α-cristobalite SiO2(101) with 4.9 single silanols per nm², etch step (*O)3SiF + MeOH(g) → (*O)2SiF(OCH3) + *OH (MeOH breaking the Si-O back bond), 1.63 nm² cell by r2SCAN+rVV10 => Si-O distance at the transition state (a bond that the reaction forms) 1.76 Å, O-H distance at the transition state (a bond that the reaction forms) 1.23 Å, scissile O–H bond length in the transition structure 1.18 Å, scissile Si–O bond length in the transition structure 1.88 Å, lower limit for the imaginary reaction-coordinate frequency of the activated complex 899 cm^-1
a-InGaZnO4 cooled at a rate of 3 × 10¹² K/s, O atom (bonded to 2 In and 1 Ga; 3.45 Å from the defect) at an O vacancy (charge 0; the missing O was bonded to 3 Ga; nearest metals Ga at 1.7 Å, Ga at 1.9 Å, Ga at 2.4 Å, Ga at 2.8 Å and Zn at 3.3 Å) by HSE06 on r2SCAN geometries (remark: such values missed their lab check; a learned potential made the glass) => ¹⁷O quadrupolar coupling constant C_Q -5.10 MHz